BaBe(BF₄)F₃ (No. 4) was studied in PBE, where its volume per atom equals 14 A^3/atom.
V₃Re₃RuSi (No. 166) (no spin) was studied in r2SCAN, where its ΔEf equals -0.4 eV per atom.
Within r2SCAN, Cs₂NbVSe₆ (No. 8) is found to have a ΔEf of -1.1 eV per atom.
Within r2SCAN, Ba₂H₄P₂O₆(HPO₃) (No. 1) (no spin) is found to have a calculated density of 3.24 g/cc and an atomization energy per atom of 4.77 eV per atom.
MnGa₂Sb₂ (No. 72) was studied in r²SCAN+rVV10, where its maximum local magnetic moment equals 3.31 μ_B, its spontaneous magnetization equals 0.33 T, its magnitude of the spin polarization at the Fermi level equals 50 % and its E(lowest non-FM order) − E(FM) equals 33 meV per magnetic atom.
koechlinite (Bi₂MoO₆) was studied in r²SCAN+U, where its ΔEf equals -1.7 eV per atom.
BaMgSn (No. 129) was studied in r²SCANh, where its calculated density equals 4.67 g/cc.
Within r²SCAN+rVV10, Ho₅O₅BrCl₄ (No. 130) is found to have a volume per atom of 20 A^3/atom.
Experimentally, Ga2Se3 (Cc) has a band gap of 1.96 eV (β, 300 K, indirect, electroabsorption). Within HSE06, beta-Ga₂Se₃ (No. 9) is found to have a theoretical band gap of 2.1 eV.
Within PBE, Na3CO2I3 (R-3c) is found to have a calculated density of 2.44 g/cc, an energy relative to competing phases of 45 meV per atom and an atomization energy per atom of 3.62 eV per atom.
Within a learned potential, on a structure that the potential relaxed and DFT didn't, ZrICl (No. 62) is found to have a volume after relaxation with a machine-learning interatomic potential instead of DFT of 26.69 A^3/atom, a ΔEf with both energy and relaxation from an ML potential instead of DFT of -1.409 eV per atom and a machine-learned force field energy above the hull of competing phases (MLFF-optimised geometry, not optimised by DFT) of 78 meV per atom.
LiSr₂F₄ (No. 164) was studied in r2SCAN, where its calculated density equals 3.49 g/cc, its energy relative to competing phases equals 40 meV per atom, its atomization energy per atom equals 4.83 eV per atom and its density of states at the Fermi level equals 0.05 per eV per atom.